Calculations on the surface reaction CHCCHCHCC* + O* ⟶ CCCHCHCC* + OH* on the Mo(110) slab with harmonic transition-state theory on r²SCAN+rVV10//rev-vdW-DF2 (remark: the same calculation in rev-vdW-DF2 missed its lab check on barriers) yield a 200 °C forward rate constant per site at unit coverages, log10(k/s⁻¹) of -6.1, a 300 °C forward rate constant per site at unit coverages, log10(k/s⁻¹) of -2.7, a 400 °C forward rate constant per site at unit coverages, log10(k/s⁻¹) of -0.3 and a log10 of the reverse rate constant in s⁻¹ at 300 °C, per site at unit coverages of 7.4.
With harmonic transition-state theory on r²SCAN+rVV10//rev-vdW-DF2, we obtain for the reaction CCHCHCHCCH2CH2CHO* → CCHCHCHCCH2CH2CO* + H* on Rh(111) (remark: the same calculation in rev-vdW-DF2 missed its lab check on barriers; the slab's lower magnetic state isn't used) a log₁₀ of the forward rate constant k$_{f}$ (s⁻¹) at 200 °C of 13.0, a log₁₀ of the forward rate constant k$_{f}$ (s⁻¹) at 300 °C of 13.1, a log₁₀ of the forward rate constant k$_{f}$ (s⁻¹) at 400 °C of 13.1 and a log10 of the reverse rate constant in s⁻¹ at 300 °C, per site at unit coverages of 5.5.
Calculations on *Al(CH$_{3}$)$_{2}$F → *Al(CH$_{3}$)$_{2}$ + *F over W(110) with harmonic transition-state theory on r²SCAN+rVV10//rev-vdW-DF2 (remark: the same calculation in rev-vdW-DF2 missed its lab check on barriers; a bond is so stretched that an adsorbate may be little more than its pieces) yield a log₁₀ of the forward rate constant k$_{f}$ (s⁻¹) at 200 °C of 5.0, a log₁₀ of the forward rate constant k$_{f}$ (s⁻¹) at 300 °C of 6.6 and a log₁₀ of the forward rate constant k$_{f}$ (s⁻¹) at 400 °C of 7.7.
Calculations on the reaction cyclo[C(C(C)(CH2))CHCHC(CO)CHCH]* → cyclo[C(CC)CHCHC(CO)CHCH]* + CH2* on Ru(10-11) with harmonic transition-state theory on rev-vdW-DF2 (remark: this method missed its lab check on barriers) yield a log₁₀ of the forward rate constant k$_{f}$ (s⁻¹) at 200 °C of 3.8, a log₁₀ of the forward rate constant k$_{f}$ (s⁻¹) at 300 °C of 5.5, a log₁₀ of the forward rate constant k$_{f}$ (s⁻¹) at 400 °C of 6.7 and a log10 of the reverse rate constant in s⁻¹ at 300 °C, per site at unit coverages of 5.3.